Computed values

HSE06 run on bixbyite In2O3 (space group Ia-3), Zn on In's site next to interstitial F, charge -1, spin 1/2, on the In site with 6 O at a mean 2.18 Å, about C1 symmetry, nucleus: In with 6 O at 2.11 to 2.24 Å, 3.53 Å from the atom with the most spin (remark: the isotropic part lacks core polarization) finished: Fermi contact hyperfine parameter a of ¹¹⁵In = -16.9 MHz, anisotropic ¹¹⁵In hyperfine interaction constant b (A∥ = a + 2b) = 0.39 MHz